Computed values

Crystal	Symmetry	Method	Theoretical band gap [eV]
NaAgClBr	R3m, No. 160	rSCAN	2.84